Computed values

Calculations on NbRuP (space group F4̄3m, No. 216) with DFT (PBEsol) yield a shear modulus (Hill average) of 74.00 GPa, a Young's modulus (Hill average) of 199.4 GPa, an elastic constant C11 of 290.6 GPa, an elastic constant C12 of 181.6 GPa and an elastic constant C44 of 90.85 GPa.

With DFT-LDA, we obtain for Mg₂CdZnO₄ (space group R3̄m, No. 166) a shear modulus (Hill average) of 95.32 GPa, a Young's modulus (Hill average) of 242.8 GPa, an elastic constant C11 of 307.8 GPa, an elastic constant C12 of 110.7 GPa and an elastic constant C13 of 112.1 GPa.

With PET-OMat-S (machine-learned potential), we obtain for Cd₆ZnS₇ (space group R3m, No. 160) a shear modulus (Hill average) of 18.54 GPa, a Young's modulus (Hill average) of 49.97 GPa, an elastic constant C11 of 83.45 GPa, an elastic constant C12 of 40.82 GPa, an elastic constant C13 of 37.50 GPa and an elastic constant C33 of 93.60 GPa.

With DFT (PBEsol), we obtain for ZnBiS₂I (space group C2/m, No. 12) a shear modulus (Hill average) of 23.22 GPa, a Young's modulus (Hill average) of 59.04 GPa, a Poisson's ratio (Hill average) of 0.271, a longitudinal speed of sound in a polycrystal of 3.377 km/s and a transverse speed of sound in a polycrystal of 1.892 km/s.

Calculations on PbReF6 (space group R-3) with MACE-MPA-0 (machine-learned potential) yield a shear modulus (Hill average) of 9.17 GPa, a Young's modulus (Hill average) of 23.64 GPa, an elastic constant C11 of 31.75 GPa, an elastic constant C12 of 8.04 GPa, an elastic constant C13 of 15.36 GPa and an elastic constant C33 of 26.94 GPa.

With HSE06 hybrid DFT, we obtain for LiSePS (space group Pm, No. 6) a shear modulus (Hill average) of 22.16 GPa, a Young's modulus (Hill average) of 53.77 GPa, a Poisson's ratio (Hill average) of 0.213, a longitudinal speed of sound in a polycrystal of 4.370 km/s, a transverse speed of sound in a polycrystal of 2.638 km/s and an elastic Debye temperature of 323.0 K.

Calculations on Zn₅Se₂Te₃ (space group R3m, No. 160) with Stillinger-Weber (force field) yield a shear modulus (Hill average) of 28.04 GPa, a Young's modulus (Hill average) of 74.17 GPa, an elastic constant C11 of 121.8 GPa, an elastic constant C12 of 57.32 GPa, an elastic constant C13 of 44.00 GPa and an elastic constant C33 of 99.34 GPa.

Calculations on SnGe₉Si₂ (space group P3m1, No. 156) with PET-MAD-S 1.6 (machine-learned potential) yield a shear modulus (Hill average) of 38.06 GPa, a Young's modulus (Hill average) of 95.01 GPa, an elastic constant C11 of 116.1 GPa, an elastic constant C12 of 40.84 GPa, an elastic constant C13 of 27.21 GPa and an elastic constant C33 of 143.8 GPa.

Calculations on NaBaLaCl₆ (space group P3, No. 143) with DFT (PBEsol) yield a shear modulus (Hill average) of 17.16 GPa, a Young's modulus (Hill average) of 44.50 GPa, an elastic constant C11 of 54.74 GPa, an elastic constant C12 of 24.05 GPa and an elastic constant C13 of 28.43 GPa.

With SevenNet-0 (machine-learned potential), we obtain for Mg₂Hg₂Te₃Se (space group Cm, No. 8) a shear modulus (Hill average) of 11.39 GPa, a Young's modulus (Hill average) of 30.94 GPa, a highest zone-centre vibration of the computed cell of 261.5 cm⁻¹, an energy of mixing from MgHgSe2 and MgHgTe2 in the Cm structure of -8.316 meV/atom, a Poisson's ratio (Hill average) of 0.358 and a longitudinal speed of sound in a polycrystal of 3.026 km/s.

With PET-MAD-S 1.6 (machine-learned potential), we obtain for Ca₂AuO₂Br (space group R3̄m, No. 166) a shear modulus (Hill average) of 24.13 GPa, a Young's modulus (Hill average) of 64.10 GPa, an elastic constant C11 of 102.7 GPa, an elastic constant C12 of 48.85 GPa, an elastic constant C13 of 35.51 GPa and an elastic constant C33 of 113.9 GPa.

Calculations on MoW₅Co₂ (space group P4̄m2, No. 115) with SevenNet-0 (machine-learned potential) yield a shear modulus (Hill average) of 83.07 GPa, a Young's modulus (Hill average) of 230.4 GPa, a highest zone-centre vibration of the computed cell of 301.7 cm⁻¹, an energy of mixing from Mo3Co and W3Co in the Pm-3n structure of -14.41 meV/atom, a Poisson's ratio (Hill average) of 0.387 and a longitudinal speed of sound in a polycrystal of 5.332 km/s.

Calculations on Zn2Ge2Bi3As (space group C2) with HSE06 hybrid DFT yield a shear modulus (Hill average) of 26.03 GPa, a Young's modulus (Hill average) of 66.06 GPa, a Poisson's ratio (Hill average) of 0.269, a longitudinal speed of sound in a polycrystal of 3.444 km/s, a transverse speed of sound in a polycrystal of 1.936 km/s and an elastic Debye temperature of 208.2 K.

With PET-OMat-S (machine-learned potential), we obtain for Ca2In3GaTe8 (space group Pm) a shear modulus (Hill average) of 9.39 GPa, a Young's modulus (Hill average) of 24.88 GPa, a Poisson's ratio (Hill average) of 0.325, a longitudinal speed of sound in a polycrystal of 2.640 km/s, a transverse speed of sound in a polycrystal of 1.344 km/s and an elastic Debye temperature of 137.6 K.

With DFT-LDA, we obtain for PbGe2Br6 (space group C2/m) (remark: doubtful: it relaxed to a cell whose proportions differ from the given one's by over 8%) a shear modulus (Hill average) of 5.18 GPa, a Young's modulus (Hill average) of 13.58 GPa, a Poisson's ratio (Hill average) of 0.312, a longitudinal speed of sound in a polycrystal of 2.092 km/s and a transverse speed of sound in a polycrystal of 1.093 km/s.

With DFT (PBEsol), we obtain for Ba2GaNbO6 (space group Fm-3m) a shear modulus (Hill average) of 89.84 GPa, a Young's modulus (Hill average) of 228.5 GPa, an elastic constant C11 of 255.7 GPa, an elastic constant C12 of 122.1 GPa and an elastic constant C44 of 109.5 GPa.